Calculated properties

## CaF2-type CoSi₂, ε = +3% along [111], all other strain components zero
GGA-PBE results
DOS near EF (about ±0.2 eV): 0.371 states/eV per atom
mean carrier speed at the Fermi energy: 6.974 10⁵ m/s
energy difference ΔE with respect to the unstrained lattice: 9.644 meV atom⁻¹
uniaxial stress (tension positive): 7.837 GPa

## CuGaSe₂ (Pmn2₁), +2% equibiaxial strain in (100)
LDA results
DOS near EF (about ±0.2 eV): 0.065 states/eV per atom
energy difference ΔE with respect to the unstrained lattice: 6.477 meV atom⁻¹
direction-averaged in-plane stress σip (positive for tension): 2.426 GPa

## ScInO₃ (Pm3̄m)
GGA-PBE results
DOS near EF (about ±0.2 eV): 0.532 states/eV per atom

## In2B2AsSb3 (Imm2), at 0.5 GPa
r²SCAN results
DOS near EF (about ±0.2 eV): 0.404 states/eV per atom

## BiRuO3 (R3c)
WC results
DOS near EF (about ±0.2 eV): 0.602 states/eV per atom

## Zr₃N₂ (R3m)
GGA-PBEsol results
DOS near EF (about ±0.2 eV): 0.724 states/eV per atom

## CrZrHfN₃ (I4mm)
SCAN results
DOS near EF (about ±0.2 eV): 0.285 states/eV per atom
spin polarization near EF: 6.64 %
largest local spin magnetic moment μ_spin: 2.957 Bohr magnetons

## HfTlAlBi₂ (P4̄m2)
rSCAN results
DOS near EF (about ±0.2 eV): 0.620 states/eV per atom

## Al₅Co₃ (Im3̄m)
WC results
DOS near EF (about ±0.2 eV): 0.580 states/eV per atom
spin polarization near EF: 2.82 %
largest local spin magnetic moment μ_spin: 0.062 Bohr magnetons

## AlInAs₂ (P3̄m1)
rVV10 results
DOS near EF (about ±0.2 eV): 0.455 states/eV per atom

## Co3Cu2 (P-3m1), +3.6% uniaxial strain along [0001]
LDA results
DOS near EF (about ±0.2 eV): 0.711 states/eV per atom
spin polarization near EF: -52.30 %
largest local spin magnetic moment μ_spin: 1.629 Bohr magnetons

## In₄NP₂Sb (P4̄m2), strained +2.25% in shear between [001] and [100]
GGA-PBE results
remark: doubtful
DOS near EF (about ±0.2 eV): 0.106 states/eV per atom

## TiTaRu₂ (P4/mmm), -2% equibiaxial strain in (110)
optB88-vdW results
DOS near EF (about ±0.2 eV): 0.759 states/eV per atom
mean carrier speed at the Fermi energy: 3.290 10⁵ m/s

## full-Heusler MnRu₂Si, -1.5% equibiaxial strain in (001)
GGA-PBEsol results
DOS near EF (about ±0.2 eV): 0.559 states/eV per atom
mean carrier speed at the Fermi energy: 3.038 10⁵ m/s
spin polarization near EF: 93.12 %
largest local spin magnetic moment μ_spin: 2.817 Bohr magnetons
energy difference ΔE with respect to the unstrained lattice: 7.644 meV atom⁻¹
direction-averaged in-plane stress σip (positive for tension): -6.484 GPa

## Mn6AuZnN2 (P4/mmm)
LDA results
remark: doubtful
DOS near EF (about ±0.2 eV): 0.970 states/eV per atom

## Pt₆GaPb (P4/mmm), (100) in-plane biaxial strain of +1.5%, no out-of-plane cell relaxation
r²SCAN results
DOS near EF (about ±0.2 eV): 0.505 states/eV per atom
energy difference ΔE with respect to the unstrained lattice: 9.496 meV atom⁻¹
direction-averaged in-plane stress σip (positive for tension): 5.977 GPa

## PtZn₂ (Fm3̄m)
GGA-PBEsol results
DOS near EF (about ±0.2 eV): 0.291 states/eV per atom
mean carrier speed at the Fermi energy: 10.28 10⁵ m/s
Hill shear modulus: 18.12 GPa
Young's modulus (Voigt–Reuss–Hill average): 51.83 GPa
elastic stiffness c11: 135.9 GPa
elastic stiffness c12: 116.9 GPa

## SnGe₆Si (Cm), (001) in-plane biaxial strain of +3%, no out-of-plane cell relaxation
LAK results
DOS near EF (about ±0.2 eV): 0.009 states/eV per atom

## Pt₂Pd₃RuSi₃ (Pm), ε = -2.25% along [100], all other strain components zero
GGA-PBE results
DOS near EF (about ±0.2 eV): 0.397 states/eV per atom

## D019 Ni₃Sn
GGA-PBE results
remark: doubtful
DOS near EF (about ±0.2 eV): 0.581 states/eV per atom

## NiSe (P4₂/mmc)
r2SCAN+SOC results
remark: doubtful: the average over energy may be far from the value at the Fermi level itself, and can even change the other way
DOS near EF (about ±0.2 eV): 0.506 states/eV per atom

## bcc Ca
r2SCAN+D3(BJ) results
DOS near EF (about ±0.2 eV): 1.420 states/eV per atom
ρ × λ (directional average): 10.74 10⁻¹⁶ Ω m²
total energy with respect to the face-centered cubic phase: 14.16 meV atom⁻¹

## ZrTa₃Si₄ (Pmm2)
MS2 results
DOS near EF (about ±0.2 eV): 0.445 states/eV per atom

## Ti3Pt (Pm-3n)
GGA-PBEsol results
DOS near EF (about ±0.2 eV): 1.218 states/eV per atom

## HfCoIr₂Si₄ (Pm)
GGA-PBE results
DOS near EF (about ±0.2 eV): 0.365 states/eV per atom

## NbWS₂Se₂ (P6̄m2), [0001] axis strained uniaxially by +3%
GFN1-xTB (tight binding) results
DOS near EF (about ±0.2 eV): 0.839 states/eV per atom
energy difference ΔE with respect to the unstrained lattice: 3.572 meV atom⁻¹
uniaxial stress (tension positive): 1.961 GPa

## BaSrFeBiO₆ (F4̄3m), P = 2 GPa
optB86b-vdW results
remark: not the ground state; doubtful
DOS near EF (about ±0.2 eV): 0.194 states/eV per atom
spin polarization near EF: -81.22 %

## RuNi (P4/mmm), strained +4.5% in shear between [001] and [100]
GGA-PBEsol results
DOS near EF (about ±0.2 eV): 1.368 states/eV per atom
mean carrier speed at the Fermi energy: 3.691 10⁵ m/s
energy difference ΔE with respect to the unstrained lattice: 14.74 meV atom⁻¹
shear stress component: 8.843 GPa

## RbLaMn₄As₄ (C2/m), strained +6.75% in shear between [010] and [001]
WC results
remark: doubtful
DOS near EF (about ±0.2 eV): 0.280 states/eV per atom

## WRu₂Co (P4/mmm)
r²SCAN results
DOS near EF (about ±0.2 eV): 0.786 states/eV per atom
mean carrier speed at the Fermi energy: 4.092 10⁵ m/s
Hill shear modulus: 169.1 GPa
Young's modulus (Voigt–Reuss–Hill average): 430.2 GPa
elastic stiffness c11: 473.3 GPa
elastic stiffness c12: 207.4 GPa

## Y2Li2MgSn (P3m1), on the lattice of Y2Ag2MgSn
GGA-PBE results
DOS near EF (about ±0.2 eV): 0.892 states/eV per atom

## Ta₅CN₄ (R3̄m), P = 3 GPa
GGA-PBEsol results
DOS near EF (about ±0.2 eV): 0.371 states/eV per atom